Computed values

AgAsSe2 (No. 166)
functional: HSE06
ε∞: 24.4
real part of the refractive index: 4.94
optical anisotropy Δn: 1.265
sub-gap reflectivity R: 0.440
electronic polarisability: 18.2 Å³ per formula unit

cesium dysprosium zinc selenide (CsDyZnSe3) (No. 63)
functional: r²SCAN and r²SCAN+rVV10
ε∞: 5.08
vibrational part of the static dielectric constant: 5.40
real part of the refractive index: 2.25
optical anisotropy Δn: 0.310
sub-gap reflectivity R: 0.148
electronic polarisability: 24.3 Å³ per formula unit

Ba3AsN (No. 12)
functional: HSE06
ε∞: 8.21
real part of the refractive index: 2.87
optical anisotropy Δn: 0.250
sub-gap reflectivity R: 0.233
electronic polarisability: 25.4 Å³ per formula unit

strontium aluminum sulfide (SrAl2S4) (No. 66)
functional: HSE06
ε∞: 4.16
real part of the refractive index: 2.04
optical anisotropy Δn: 0.103
sub-gap reflectivity R: 0.117
electronic polarisability: 20.3 Å³ per formula unit

B2 CaO
functional: HSE06
ε∞: 3.85
real part of the refractive index: 1.96
optical anisotropy Δn: 0.000
sub-gap reflectivity R: 0.106
electronic polarisability: 2.85 Å³ per formula unit
observed: CaO (Fm-3m): electronic permittivity 3.28 (square of refractive index, labelled sodium D line); CaO (lime, cubic, Fm-3m): refractive index 1.837 (at 589 nm)

aluminum vanadium molybdenum oxide (AlVMoO7) (No. 62)
functional: r2SCAN
ε∞: 3.42
vibrational part of the static dielectric constant: 5.63
real part of the refractive index: 1.85
optical anisotropy Δn: 0.229
sub-gap reflectivity R: 0.089
electronic polarisability: 15.0 Å³ per formula unit

strontium molybdenum oxide (Sr3MoO6) (No. 12)
functional: r2SCAN
ε∞: 4.22
real part of the refractive index: 2.05
optical anisotropy Δn: 0.028
sub-gap reflectivity R: 0.119
electronic polarisability: 18.3 Å³ per formula unit
max. polar LO freq.: 725 cm-1

magnesium tungsten oxide (Mg3WO6) (No. 148)
functional: r2SCAN
ε∞: 3.81
vibrational part of the static dielectric constant: 15.9
real part of the refractive index: 1.95
optical anisotropy Δn: 0.031
sub-gap reflectivity R: 0.104
electronic polarisability: 12.6 Å³ per formula unit

SrWON2 (Pca21)
functional: r2SCAN
ε∞: 7.63
vibrational part of the static dielectric constant: 30.5
real part of the refractive index: 2.76
optical anisotropy Δn: 0.363
sub-gap reflectivity R: 0.219
electronic polarisability: 10.7 Å³ per formula unit

rubidium copper tantalum selenide (RbCu2TaSe4) (No. 40)
functional: HSE06
ε∞: 5.12
real part of the refractive index: 2.26
optical anisotropy Δn: 0.189
sub-gap reflectivity R: 0.150
electronic polarisability: 28.7 Å³ per formula unit

NaNbO2F2 (No. 14)
functional: r2SCAN
ε∞: 3.22
vibrational part of the static dielectric constant: 11.2
real part of the refractive index: 1.79
optical anisotropy Δn: 0.282
sub-gap reflectivity R: 0.081
electronic polarisability: 8.08 Å³ per formula unit

Zr3GeO8 (I-42m)
functional: r2SCAN
ε∞: 4.79
vibrational part of the static dielectric constant: 18.3
real part of the refractive index: 2.19
optical anisotropy Δn: 0.085
sub-gap reflectivity R: 0.139
electronic polarisability: 17.6 Å³ per formula unit

magnesium beryllium sulfide (MgBeS2) (No. 122)
functional: HSE06
ε∞: 4.34
real part of the refractive index: 2.08
optical anisotropy Δn: 0.003
sub-gap reflectivity R: 0.123
electronic polarisability: 9.12 Å³ per formula unit

K4UO2(PO4)2 (No. 137)
functional: r2SCAN
ε∞: 2.67
vibrational part of the static dielectric constant: 5.16
real part of the refractive index: 1.63
optical anisotropy Δn: 0.065
sub-gap reflectivity R: 0.058
electronic polarisability: 24.1 Å³ per formula unit

rubidium gold germanide (Rb3AuGe4) (No. 59)
functional: r2SCAN
ε∞: 8.06
vibrational part of the static dielectric constant: 3.71
real part of the refractive index: 2.84
optical anisotropy Δn: 1.374
sub-gap reflectivity R: 0.229
electronic polarisability: 44.6 Å³ per formula unit

beta-ZrNI
functional: HSE06
ε∞: 6.36
real part of the refractive index: 2.52
optical anisotropy Δn: 0.240
sub-gap reflectivity R: 0.187
electronic polarisability: 9.67 Å³ per formula unit